Relaxed structures from a DFT study of In on Al's site near the interface of amorphous Al2O3 on amorphous InGa3Zn2O8

They can include metastable forms and reference structures, such as a clean host or a free molecule. Learned potentials proposed many of the starting structures, and made any amorphous part.

A periodic cell (Al51Ga30In11O158Zn20, charge +1, net moment 1 μB), relaxed in r2SCAN:
270
Lattice="11 0 0 0 11 0 0 0 25.3497" pbc="T T T"
Ga 8.373 3.93 0.252
O 7.868 9.382 0.251
O 0.302 9.939 0.318
In 2.499 3.904 0.471
Zn 3.584 0.685 0.709
Zn 7.561 0.335 0.774
O 5.613 7.16 0.758
Ga 5.532 5.216 0.993
Ga 3.411 7.328 1.045
Ga 9.586 9.117 0.987
O 5.753 3.186 1.216
O 3.674 5.46 1.202
O 8.956 5.485 1.169
O 1.508 7.751 1.247
In 10.986 6.21 1.318
O 8.954 2.833 1.62
O 2.969 2.289 1.698
Zn 10.902 2.88 1.725
O 3.297 10.094 1.732
O 0.345 1.005 1.792
Zn 1.441 9.743 1.944
O 6.25 0.352 2.212
O 8.972 10.575 2.161
O 0.771 4.462 2.361
O 9.851 7.813 2.381
Ga 6.017 2.1 2.637
O 6.009 5.494 2.826
Zn 8.3 6.421 2.791
O 3.926 7.819 2.801
O 7.237 8.011 3.095
Ga 10.276 0.391 3.197
Zn 8.677 3.692 3.292
Ga 5.615 7.275 3.343
Ga 2.808 2.017 3.482
Ga 3.851 9.858 3.458
In 7.272 10.018 3.507
O 0.369 9.848 3.627
O 4.632 2.546 3.88
O 7.268 2.467 3.943
Zn 4.756 4.579 3.924
O 0.939 6.718 3.883
Ga 10.714 8.085 4
O 2.858 0.34 4.127
Ga 1.257 4.811 4.109
O 9.999 1.894 4.283
O 8.722 5.257 4.319
Zn 2.785 7.137 4.346
O 5.407 9.776 4.423
O 1.744 2.946 4.609
O 3.096 5.215 4.696
O 8.675 10.704 4.924
O 2.939 8.916 5.05
Zn 1.606 10.362 5.147
Ga 8.304 1.546 5.212
O 5.153 7.226 5.17
Ga 5.478 2.457 5.577
O 5.899 4.263 5.634
O 10.044 8.016 5.674
Zn 10.705 2.909 5.879
O 0.518 4.704 5.854
Ga 4.605 8.855 5.988
O 6.648 1.147 6.104
In 7.808 5.004 6.223
Zn 4.802 5.857 6.41
O 8.748 2.885 6.499
In 2.436 3.863 6.558
Zn 10.749 6.333 6.618
O 4.04 2.434 6.748
In 9.131 9.601 6.699
O 0.55 10.315 6.698
O 4.524 10.456 7.005
O 7.097 9.178 7.204
O 0.956 2.449 7.444
Ga 6.304 10.817 7.377
O 9.185 5.761 7.502
O 1.342 7.067 7.475
O 6.321 6.02 7.643
Zn 1.534 0.589 7.764
O 3.648 5.096 7.753
O 4.22 8.056 7.791
Ga 0.857 8.759 7.766
O 8.87 0.278 8.062
Ga 4.453 1.925 8.459
In 8.036 2.224 8.466
O 10.124 8.896 8.496
O 6.134 1.169 8.694
Zn 2.904 6.722 8.685
Ga 3.865 9.794 8.691
In 6.196 7.831 8.767
O 3.155 0.754 8.917
Ga 5.46 4.839 8.935
O 2.027 9.559 8.89
O 7.135 4.004 9.085
Ga 0.374 2.741 9.212
Zn 8.787 5.129 9.259
O 9.651 3.224 9.51
O 5.498 9.699 9.63
O 0.253 0.888 9.73
O 4.527 3.306 9.663
O 1.638 3.97 9.774
Ga 9.608 10.919 9.76
O 4.876 6.313 9.947
Ga 9.521 7.915 9.92
O 7.797 7.335 9.98
Zn 1.904 0.06 10.369
O 10.088 6.239 10.359
O 8.218 0.983 10.548
Zn 6.319 0.225 10.551
O 2.139 6.965 10.594
Ga 3.095 3.368 10.797
O 9.815 9.481 10.993
In 0.797 5.43 11.124
O 3.017 9.831 11.299
O 2.468 1.788 11.519
In 9.146 2.578 11.621
Zn 7.863 6.314 11.717
Ga 4.448 6.389 11.738
O 0.018 3.521 11.935
Ga 2.217 8.322 11.873
O 5.325 1.035 12.015
O 3.512 4.709 12.014
O 8.261 4.468 12.111
O 6.098 6.91 12.388
Zn 3.679 0.204 12.494
O 10.302 1.103 12.808
Ga 1.079 1.597 12.774
Ga 9.876 9.112 12.832
O 3.511 7.493 12.95
O 8.538 7.827 12.97
O 0.663 8.35 12.984
O 0.635 5.656 13.249
Ga 6.197 1.882 13.346
O 1.96 0.094 13.462
Ga 6.768 8.26 13.492
O 8.038 2.133 13.597
O 6 3.696 13.587
Al 0.072 4.062 13.638
Zn 4.123 4.149 13.719
O 6.628 10.057 13.728
Al 7.836 4.096 13.783
O 1.308 2.881 14.052
Al 0.74 7.066 14.243
O 9.745 10.037 14.419
Ga 9.474 0.953 14.555
O 9.574 4.03 14.562
O 7.521 5.627 14.724
Al 3.768 7.522 14.779
O 4.237 5.726 14.967
O 5.8 7.645 15.048
O 3.399 9.327 15.037
O 5.549 1.374 15.059
Al 2.031 10.492 15.087
O 2.124 6.807 15.247
O 10.383 7.296 15.311
Al 6.529 10.87 15.26
O 3.342 3.438 15.462
Al 5.91 5.823 15.555
Al 8.809 6.513 15.647
Al 1.527 2.52 15.811
Al 2.618 5.147 15.85
O 8.107 0.401 15.895
O 10.589 1.901 15.857
Al 9.997 9.009 15.917
O 2.371 0.959 15.995
O 0.729 9.674 16.024
Al 4.852 2.705 16.102
O 0.939 4.292 16.131
O 8.315 8.227 16.06
Al 9.895 3.566 16.344
O 5.883 4.137 16.371
O 5.798 9.842 16.467
Al 6.636 8.24 16.688
Al 4.13 9.401 16.663
O 9.029 5.19 16.841
O 8.188 2.892 17.003
O 4.125 7.692 16.96
O 6.73 6.4 17.136
Al 7.356 4.452 17.289
Al 8.087 1.212 17.475
O 4.464 1.962 17.615
O 2.78 5.33 17.597
O 2.999 10.213 17.626
Al 1.246 9.638 17.743
O 1.713 2.502 17.779
Al 2.846 1.036 17.875
O 10.517 3.386 18.121
Al 2.99 7.016 18.118
O 10.284 9.107 18.088
Al 1.325 4.332 18.166
O 1.514 7.987 18.248
O 6.662 0.628 18.35
O 6.92 8.573 18.421
O 9.483 0.798 18.491
Al 0.091 1.751 18.526
O 1.009 0.172 18.616
O 0.332 5.771 18.63
Al 7.287 6.881 18.918
Al 10.844 7.45 18.889
O 7.373 4.797 19.04
In 9.489 4.909 19.088
Al 5.258 1.582 19.185
O 9.051 6.99 19.18
Al 9.55 10.223 19.349
Al 6.478 10.072 19.367
O 3.536 0.963 19.625
O 3.585 6.838 19.749
O 4.838 9.356 19.691
O 1.973 4.219 20
O 6.052 6.488 20.141
O 6.03 2.907 20.18
O 8.05 10.056 20.247
O 0.566 1.888 20.271
Al 1.083 0.139 20.497
Al 6.148 4.722 20.536
O 5.783 0.452 20.628
O 2.258 9.782 20.636
Al 3.017 5.486 20.68
O 0.28 7.501 20.707
Al 4.991 7.852 20.689
Al 3.945 10.547 20.679
O 10.564 10.239 20.776
O 9.892 4.525 21.023
Al 1.452 3.032 21.227
O 4.402 4.62 21.376
Al 6.575 1.788 21.523
Al 1.89 8.268 21.611
Al 0.14 5.697 21.742
O 1.839 6.353 21.733
O 6.316 8.564 21.702
Al 7.684 9.538 21.915
O 8.27 2.227 22.024
O 3.685 8.159 21.954
O 7.22 4.849 22.052
O 2.823 2.392 22.203
Al 8.759 3.969 22.242
O 1.083 0.401 22.294
O 0.79 4.069 22.497
O 4.012 10.911 22.511
Al 10.711 10.186 22.629
Al 4.187 3.416 22.685
O 9.187 9.069 22.744
O 7.142 0.039 22.895
O 5.685 2.488 22.877
O 10.05 6.155 22.97
Al 2.572 0.814 23.057
O 0.919 8.848 23.077
Al 8.458 1.223 23.519
Al 6.651 5.77 23.485
O 5.056 6.329 23.47
Al 4.299 7.863 23.553
Al 5.433 10.749 23.595
Al 9.329 7.528 23.652
O 10.014 0.455 23.897
O 9.334 3.788 23.941
Al 0.105 4.028 24.105
O 7.649 7.118 24.076
O 5.431 9.107 24.23
O 4.069 3.496 24.443
O 2.151 0.592 24.714
O 2.937 7.974 24.666
Al 5.734 2.592 24.792
O 6.71 4.569 24.85
Al 1.125 8.415 24.846
O 5.149 0.863 24.923
O 7.566 1.893 24.888
O 0.527 2.627 25.107
O 0.975 5.206 25.067
O 10.331 7.775 25.086
Al 6.659 8.191 25.139
Al 0.449 0.782 25.271

A periodic cell (Al51Ga30In11O158Zn20, charge +1, net moment 1 μB), relaxed in HSE06:
270
Lattice="11 0 0 0 11 0 0 0 25.3497" pbc="T T T"
O 7.871 9.347 0.236
Ga 8.384 3.939 0.251
O 0.275 9.891 0.316
In 2.529 3.893 0.471
Zn 3.558 0.665 0.697
O 5.645 7.143 0.747
Zn 7.552 0.291 0.772
Ga 5.545 5.215 0.977
Ga 3.406 7.313 1.026
Ga 9.577 9.069 0.972
O 5.756 3.168 1.205
O 3.687 5.454 1.167
O 8.955 5.486 1.164
O 1.499 7.71 1.214
In 10.978 6.178 1.282
O 8.975 2.843 1.605
O 2.947 2.278 1.697
Zn 10.927 2.839 1.728
O 0.334 0.954 1.791
O 3.271 10.092 1.751
Zn 1.423 9.707 1.937
O 6.261 0.339 2.222
O 8.964 10.529 2.164
O 0.748 4.456 2.364
O 9.867 7.783 2.363
Ga 6.027 2.087 2.63
O 5.999 5.487 2.81
Zn 8.301 6.409 2.796
O 3.932 7.806 2.768
O 7.239 7.998 3.11
Ga 10.262 0.357 3.192
Zn 8.68 3.664 3.292
Ga 5.613 7.268 3.323
Ga 2.817 2.008 3.486
Ga 3.846 9.862 3.463
In 7.27 9.998 3.511
O 0.359 9.823 3.627
O 7.274 2.445 3.935
O 4.642 2.535 3.871
Zn 4.77 4.568 3.929
O 0.947 6.716 3.895
Ga 10.709 8.063 3.994
O 2.861 0.34 4.14
Ga 1.259 4.81 4.101
O 9.996 1.855 4.285
O 8.701 5.233 4.316
Zn 2.803 7.123 4.317
O 5.407 9.749 4.408
O 1.751 2.946 4.601
O 3.098 5.199 4.678
O 8.651 10.684 4.938
O 2.947 8.906 5.023
O 5.126 7.207 5.147
Zn 1.601 10.33 5.137
Ga 8.298 1.526 5.214
Ga 5.471 2.446 5.574
O 5.907 4.247 5.634
O 10.029 8.017 5.664
O 0.523 4.697 5.841
Zn 10.698 2.907 5.882
Ga 4.6 8.838 5.973
O 6.636 1.138 6.097
In 7.808 4.979 6.214
Zn 4.81 5.85 6.417
O 8.742 2.859 6.5
In 2.435 3.86 6.54
Zn 10.75 6.332 6.613
O 4.04 2.438 6.745
In 9.124 9.587 6.709
O 0.577 10.305 6.712
O 4.529 10.437 6.989
O 7.102 9.18 7.223
Ga 6.298 10.812 7.372
O 0.958 2.469 7.456
O 9.184 5.723 7.477
O 1.322 7.075 7.495
O 6.319 6.012 7.649
O 3.629 5.091 7.736
Zn 1.513 0.605 7.776
O 4.226 8.046 7.776
Ga 0.856 8.766 7.798
O 8.874 0.272 8.076
Ga 4.449 1.923 8.453
In 8.042 2.217 8.476
O 10.116 8.885 8.496
O 6.132 1.167 8.684
Zn 2.891 6.711 8.682
Ga 3.866 9.785 8.668
In 6.188 7.826 8.765
O 3.159 0.742 8.897
Ga 5.465 4.837 8.942
O 2.044 9.536 8.917
O 7.132 3.991 9.075
Ga 0.375 2.75 9.223
Zn 8.787 5.128 9.243
O 9.65 3.217 9.519
O 4.507 3.309 9.647
O 5.49 9.698 9.616
O 0.263 0.888 9.719
O 1.62 3.981 9.809
Ga 9.61 10.938 9.775
O 4.874 6.307 9.949
Ga 9.5 7.924 9.927
O 7.785 7.326 9.972
Zn 1.931 0.068 10.371
O 10.076 6.251 10.356
Zn 6.311 0.234 10.547
O 8.225 1.003 10.555
O 2.135 6.948 10.621
Ga 3.092 3.381 10.802
O 9.794 9.489 10.996
In 0.766 5.442 11.137
O 3 9.827 11.337
O 2.46 1.802 11.519
In 9.144 2.592 11.638
Zn 7.845 6.323 11.733
Ga 4.441 6.393 11.74
Ga 2.213 8.312 11.892
O 5.338 1.035 12.032
O 0.001 3.543 11.951
O 3.547 4.702 12.019
O 8.243 4.467 12.127
O 6.083 6.931 12.393
Zn 3.691 0.196 12.507
O 10.314 1.134 12.827
Ga 1.092 1.615 12.795
Ga 9.866 9.113 12.841
O 3.504 7.482 12.966
O 8.521 7.843 12.971
O 0.65 8.352 12.99
O 0.611 5.669 13.256
Ga 6.206 1.88 13.364
O 1.978 0.125 13.482
Ga 6.757 8.268 13.508
O 8.043 2.134 13.603
O 6.006 3.689 13.626
Al 0.061 4.074 13.652
Zn 4.136 4.169 13.737
Al 7.836 4.098 13.801
O 6.612 10.06 13.754
O 1.304 2.904 14.067
Al 0.726 7.073 14.254
O 9.724 10.052 14.417
Ga 9.476 0.971 14.565
O 9.567 4.035 14.577
O 7.521 5.63 14.742
Al 3.757 7.516 14.797
O 4.234 5.729 14.994
O 3.393 9.327 15.04
O 5.549 1.379 15.07
O 5.798 7.644 15.06
Al 2.04 10.509 15.095
O 2.114 6.793 15.245
O 10.37 7.315 15.32
Al 6.526 10.875 15.281
O 3.336 3.45 15.475
Al 5.909 5.826 15.569
Al 8.799 6.527 15.666
Al 1.514 2.535 15.827
O 8.103 0.422 15.903
O 10.588 1.918 15.877
Al 2.6 5.143 15.865
Al 9.985 9.03 15.919
O 2.366 0.978 16.004
O 0.718 9.705 15.996
Al 4.854 2.72 16.104
O 0.914 4.303 16.144
O 8.304 8.24 16.057
Al 9.914 3.593 16.361
O 5.89 4.145 16.39
O 5.791 9.843 16.481
Al 6.631 8.242 16.691
Al 4.125 9.396 16.663
O 9.046 5.211 16.858
O 8.206 2.914 17.019
O 4.11 7.687 16.951
O 6.738 6.404 17.14
Al 7.371 4.469 17.295
Al 8.089 1.236 17.478
O 4.467 1.973 17.61
O 2.743 5.33 17.611
O 2.992 10.223 17.61
Al 1.242 9.654 17.704
O 1.708 2.512 17.785
Al 2.85 1.05 17.866
O 10.252 9.135 18.034
O 10.531 3.421 18.149
Al 2.959 7.02 18.1
O 1.48 7.981 18.132
Al 1.31 4.342 18.22
O 6.668 0.643 18.353
O 6.906 8.567 18.423
O 9.484 0.823 18.492
Al 0.095 1.762 18.517
O 0.998 0.167 18.602
O 0.351 5.797 18.795
Al 7.281 6.879 18.917
Al 10.823 7.495 18.852
O 7.377 4.806 19.049
In 9.486 4.931 19.126
Al 5.261 1.594 19.174
O 9.042 6.994 19.157
Al 9.55 10.241 19.326
Al 6.476 10.074 19.359
O 3.548 0.982 19.608
O 3.562 6.847 19.726
O 4.833 9.372 19.679
O 1.987 4.187 20.031
O 6.035 6.487 20.134
O 6.013 2.917 20.187
O 8.052 10.062 20.228
O 0.584 1.872 20.256
Al 1.093 0.134 20.48
Al 6.125 4.729 20.537
O 5.78 0.462 20.623
O 0.307 7.935 20.575
Al 2.97 5.521 20.69
Al 4.971 7.856 20.662
O 2.299 9.828 20.651
Al 3.966 10.578 20.668
O 10.565 10.245 20.755
O 9.91 4.389 21.026
Al 1.498 2.967 21.225
O 4.367 4.64 21.391
Al 6.562 1.795 21.52
O 1.693 6.379 21.616
Al 1.872 8.287 21.573
O 6.297 8.577 21.67
Al 0.166 5.492 21.784
O 3.659 8.094 21.937
Al 7.676 9.532 21.89
O 8.252 2.201 22.04
O 7.216 4.832 22.044
O 2.856 2.346 22.207
Al 8.742 3.935 22.247
O 1.066 0.413 22.282
O 0.825 3.969 22.535
O 4.021 10.885 22.507
Al 10.709 10.18 22.615
Al 4.189 3.409 22.682
O 9.181 9.074 22.717
O 10.013 6.174 22.816
O 7.132 0.011 22.891
O 5.686 2.485 22.881
Al 2.569 0.765 23.05
O 0.924 8.861 23.072
Al 8.438 1.178 23.517
Al 6.659 5.755 23.478
O 5.072 6.324 23.485
Al 4.296 7.847 23.535
Al 9.342 7.519 23.587
Al 5.433 10.728 23.588
O 10.003 0.426 23.89
O 9.346 3.794 23.939
O 7.667 7.105 24.034
Al 0.116 3.908 24.131
O 5.433 9.084 24.214
O 4.07 3.478 24.438
O 2.134 0.525 24.7
O 2.94 7.963 24.657
Al 5.734 2.562 24.79
O 6.725 4.561 24.848
Al 1.119 8.396 24.824
O 5.135 0.84 24.915
O 7.561 1.854 24.886
O 10.337 7.728 25.036
O 0.522 2.541 25.123
O 0.962 5.12 25.061
Al 6.668 8.161 25.101
Al 0.435 0.72 25.27

A periodic cell (Al51Ga30In11O158Zn20), relaxed in HSE06:
270
Lattice="11 0 0 0 11 0 0 0 25.3497" pbc="T T T"
Ga 8.377 4.023 0.235
O 7.862 9.357 0.238
O 0.314 9.979 0.299
In 2.509 3.893 0.356
Zn 7.477 0.28 0.722
Zn 3.57 0.724 0.686
O 5.65 7.155 0.707
Ga 5.529 5.221 0.953
Ga 3.426 7.323 0.989
Ga 9.592 9.143 0.964
O 3.675 5.459 1.112
O 8.957 5.571 1.134
O 5.767 3.173 1.188
O 1.528 7.776 1.214
In 10.996 6.258 1.315
O 8.93 2.92 1.594
Zn 10.889 2.964 1.613
O 0.308 1.083 1.719
O 2.945 2.343 1.677
O 3.29 10.166 1.757
Zn 1.449 9.744 1.907
O 6.257 0.36 2.229
O 8.966 10.581 2.153
O 0.643 4.527 2.415
O 9.869 7.854 2.38
Ga 6.041 2.116 2.624
O 3.943 7.834 2.732
O 5.978 5.503 2.788
Zn 8.322 6.448 2.791
Ga 10.284 0.448 3.117
O 7.237 8.018 3.11
Zn 8.68 3.694 3.303
Ga 5.612 7.285 3.298
Ga 2.809 2.063 3.459
Ga 3.861 9.928 3.463
In 7.283 10.019 3.498
O 0.368 9.908 3.596
O 7.268 2.467 3.948
O 4.641 2.568 3.856
Zn 4.751 4.597 3.916
O 0.946 6.779 3.903
Ga 10.723 8.144 3.994
O 2.872 0.402 4.144
Ga 1.236 4.858 4.111
O 9.979 1.875 4.283
O 8.677 5.265 4.324
Zn 2.811 7.165 4.273
O 5.416 9.781 4.41
O 1.746 2.985 4.593
O 3.083 5.238 4.672
O 2.949 8.95 4.993
O 8.611 10.694 4.969
O 5.112 7.226 5.125
Zn 1.604 10.383 5.119
Ga 8.289 1.536 5.219
Ga 5.461 2.472 5.562
O 5.884 4.274 5.628
O 10.04 8.058 5.662
O 0.509 4.721 5.848
Zn 10.684 2.933 5.873
Ga 4.596 8.855 5.956
O 6.623 1.174 6.116
In 7.784 4.993 6.222
Zn 4.783 5.885 6.41
O 8.738 2.869 6.507
In 2.426 3.874 6.528
Zn 10.729 6.357 6.607
O 4.029 2.45 6.739
In 9.102 9.597 6.719
O 0.589 10.319 6.703
O 4.518 10.443 6.984
O 7.084 9.188 7.231
O 0.945 2.486 7.449
Ga 6.286 10.825 7.362
O 9.166 5.744 7.478
O 1.316 7.08 7.482
O 6.294 6.026 7.643
O 3.617 5.097 7.736
Zn 1.503 0.623 7.764
O 4.214 8.045 7.758
Ga 0.85 8.773 7.777
O 8.865 0.274 8.089
Ga 4.435 1.921 8.444
In 8.029 2.217 8.488
O 10.111 8.871 8.482
O 6.114 1.161 8.694
Zn 2.86 6.709 8.698
Ga 3.856 9.776 8.656
In 6.171 7.828 8.77
O 3.143 0.734 8.877
Ga 5.429 4.837 8.927
O 2.039 9.511 8.919
O 7.107 3.997 9.034
Ga 0.36 2.743 9.22
Zn 8.77 5.128 9.242
O 9.641 3.222 9.533
O 4.481 3.3 9.644
O 5.468 9.691 9.623
O 0.255 0.88 9.707
O 1.6 3.954 9.841
Ga 9.595 10.945 9.794
Ga 9.496 7.913 9.916
O 4.853 6.302 9.95
O 7.777 7.319 9.962
Zn 1.928 0.039 10.354
O 10.061 6.24 10.367
Zn 6.292 0.233 10.551
O 8.212 1.014 10.561
O 2.105 6.905 10.629
Ga 3.074 3.342 10.82
O 9.783 9.477 10.988
In 0.725 5.397 11.185
O 2.986 9.792 11.331
O 2.451 1.739 11.504
In 9.164 2.592 11.668
Zn 7.835 6.312 11.729
Ga 4.428 6.361 11.748
Ga 2.196 8.277 11.887
O 10.991 3.536 12.043
O 3.559 4.66 12.028
O 5.322 1.004 12.052
O 8.2 4.448 12.106
O 6.07 6.914 12.388
Zn 3.681 0.14 12.525
O 10.302 1.052 12.793
Ga 1.079 1.52 12.78
Ga 9.858 9.094 12.836
O 3.493 7.461 12.967
O 8.502 7.836 12.957
O 0.63 8.315 12.979
O 0.67 5.634 13.285
Ga 6.205 1.842 13.383
O 1.97 0.04 13.501
Ga 6.741 8.242 13.514
O 8.044 2.092 13.596
O 6.009 3.651 13.634
Zn 4.139 4.119 13.748
Al 0.158 4.044 13.803
Al 7.833 4.084 13.792
O 6.592 10.034 13.766
O 1.385 2.786 14.018
Al 0.726 7.052 14.261
O 9.731 10.015 14.423
Ga 9.462 0.932 14.552
O 9.546 4 14.555
O 7.503 5.615 14.732
Al 3.754 7.496 14.802
O 4.219 5.703 14.982
O 5.543 1.35 15.092
O 5.786 7.617 15.069
O 3.401 9.293 15.071
Al 2.037 10.46 15.136
O 2.111 6.806 15.263
O 10.35 7.278 15.3
Al 6.508 10.839 15.301
O 3.339 3.419 15.486
Al 5.894 5.799 15.578
Al 8.782 6.496 15.678
O 10.581 1.889 15.831
Al 1.543 2.505 15.792
Al 2.572 5.127 15.831
O 8.093 0.377 15.902
O 0.879 4.281 15.869
Al 9.989 8.985 15.916
O 2.356 0.941 16.022
O 0.711 9.645 16.037
Al 4.84 2.682 16.137
O 8.306 8.216 16.076
Al 9.877 3.546 16.331
O 5.871 4.117 16.4
O 5.777 9.802 16.494
Al 6.63 8.214 16.71
Al 4.115 9.344 16.711
O 9.016 5.159 16.836
O 8.184 2.864 17.001
O 4.104 7.634 16.987
O 6.739 6.376 17.138
Al 7.359 4.421 17.296
Al 8.074 1.19 17.48
O 4.444 1.927 17.639
O 2.712 5.288 17.574
O 2.963 10.183 17.616
O 1.713 2.542 17.751
Al 1.211 9.607 17.77
Al 2.816 1.008 17.886
O 10.529 3.393 18.095
Al 2.949 6.965 18.137
O 10.305 9.108 18.131
Al 1.353 4.319 18.308
O 1.505 7.962 18.267
O 6.656 0.595 18.351
O 6.903 8.537 18.439
O 9.489 0.804 18.476
Al 0.086 1.756 18.506
O 1.019 0.195 18.589
O 0.331 5.746 18.617
Al 7.292 6.853 18.923
O 7.381 4.754 19.041
Al 10.859 7.427 19.007
In 9.498 4.91 19.09
O 9.037 6.962 19.144
Al 5.244 1.523 19.199
Al 9.565 10.237 19.349
Al 6.47 10.033 19.397
O 3.518 0.909 19.637
O 4.805 9.335 19.633
O 3.57 6.786 19.759
O 2.012 4.232 20.053
O 6.044 6.447 20.123
O 0.591 1.914 20.24
O 6.034 2.857 20.173
O 8.067 10.059 20.223
Al 1.09 0.154 20.483
Al 6.154 4.681 20.519
O 5.788 0.406 20.624
Al 4.99 7.832 20.635
O 2.198 9.745 20.609
O 0.279 7.449 20.74
Al 3.886 10.455 20.676
Al 3.044 5.495 20.805
O 10.543 10.329 20.78
O 9.876 4.636 21.044
Al 1.455 3.029 21.251
O 4.455 4.581 21.383
Al 6.604 1.739 21.498
Al 1.834 8.158 21.557
O 6.345 8.581 21.583
Al 0.238 5.809 21.71
O 1.989 6.295 21.945
O 3.702 8.227 21.886
Al 7.72 9.52 21.881
O 8.294 2.216 21.996
O 7.223 4.82 22.035
O 2.844 2.388 22.191
Al 8.772 3.955 22.212
O 1.101 0.416 22.275
O 0.765 4.049 22.471
O 4.008 10.903 22.497
Al 10.733 10.18 22.597
Al 4.232 3.364 22.654
O 9.212 9.037 22.72
O 7.171 0.026 22.857
O 5.712 2.419 22.863
Al 2.583 0.817 23.035
O 10.246 6.093 23.115
O 0.925 8.854 23.065
Al 6.657 5.767 23.442
O 5.088 6.384 23.416
Al 8.473 1.222 23.495
Al 4.29 7.896 23.486
Al 5.449 10.758 23.545
Al 9.405 7.496 23.626
O 10.029 0.46 23.867
O 9.291 3.815 23.927
Al 0.053 4.213 24.042
O 7.701 7.097 24
O 5.474 9.104 24.15
O 4.112 3.467 24.407
O 2.968 8.031 24.647
O 2.147 0.662 24.693
Al 5.767 2.555 24.776
O 6.704 4.589 24.831
Al 1.138 8.447 24.818
O 5.165 0.828 24.916
O 7.566 1.847 24.865
O 0.504 2.72 25.036
O 1.002 5.239 25.11
O 10.342 7.817 25.088
Al 6.683 8.163 25.057
Al 0.434 0.847 25.21
